DFT results

Within HSE, Zr2TiPtSi4 in Pm, #6 (constrained to the Zr2TiNiSi4 lattice) (remark: doubtful: the average over energy may be far from the value at the Fermi level itself, and can even change the other way) is found to have a density of electronic states g(E) within roughly 0.2 eV on either side of the Fermi level of 0.346 states/eV per atom.
MgLaCu2Zn2 in P-3m1, #164 was studied in r²SCAN, where its density of electronic states g(E) within roughly 0.2 eV on either side of the Fermi level equals 0.666 states/eV per atom.
Sc4AsSb2Bi in P2/m, #10 (ε_biax = -1.2% in the (001) plane) was studied in r²SCAN, where its density of electronic states g(E) within roughly 0.2 eV on either side of the Fermi level equals 0.151 states/eV per atom, its ΔE vs. the undeformed cell equals 2.604 meV per atom and its avg. in-plane stress (+ = tension) equals -1.450 GPa.
BaTlS6I in P-6m2, #187 was studied in WC (remark: doubtful), where its density of electronic states g(E) within roughly 0.2 eV on either side of the Fermi level equals 0.302 states/eV per atom.
Nb2CN in Pmmn, #59 was studied in r2SCAN+SOC, where its density of electronic states g(E) within roughly 0.2 eV on either side of the Fermi level equals 0.388 states/eV per atom.
Within HSE03+SOC, ZrTiSi in Ima2, #46 is found to have a density of electronic states g(E) within roughly 0.2 eV on either side of the Fermi level of 0.400 states/eV per atom.
MAX-phase Ta2GaC (+2.4% (0001) biaxial strain, out-of-plane dimension fixed) was studied in MS-PBEl, where its density of electronic states g(E) within roughly 0.2 eV on either side of the Fermi level equals 0.408 states/eV per atom, its ΔE vs. the undeformed cell equals 23.36 meV per atom and its avg. in-plane stress (+ = tension) equals 10.13 GPa.
Within GGA-PBEsol, ZrTiZn in I4mm, #107 is found to have a density of electronic states g(E) within roughly 0.2 eV on either side of the Fermi level of 1.121 states/eV per atom and an average v_F of 2.755 10⁵ m/s.
Mg4NiRh in Cmmm, #65 (ε_biax = -2% in the (010) plane) was studied in HSE, where its density of electronic states g(E) within roughly 0.2 eV on either side of the Fermi level equals 0.233 states/eV per atom, its ΔE vs. the undeformed cell equals 5.568 meV per atom and its avg. in-plane stress (+ = tension) equals -2.853 GPa.
Within HSE, ZrNi2Cd3 in P6/mmm is found to have a density of electronic states g(E) within roughly 0.2 eV on either side of the Fermi level of 0.561 states/eV per atom.
Y2ZnAl in Fm-3m, #225 was studied in LDA, where its density of electronic states g(E) within roughly 0.2 eV on either side of the Fermi level equals 0.655 states/eV per atom and its average v_F equals 3.407 10⁵ m/s.
Within LDA, BaPt2Al2 in I4/mmm (on the lattice of BaPt2Zn2) is found to have a density of electronic states g(E) within roughly 0.2 eV on either side of the Fermi level of 0.533 states/eV per atom.